{"formula": "ZnS (zinc sulfide)", "sg": "P63mc, No. 186", "case": "hexagonal wurtzite, tensile loading parallel to [0001], cell otherwise free to deform", "xc": "r²SCAN", "shortest interatomic distance d(Zn–S) at the highest stress for pairs that were neighbours before straining [Å]": 2.35, "maximum Zn–S bond length at peak stress (bonds as defined in the unstrained crystal) [Å]": 2.62}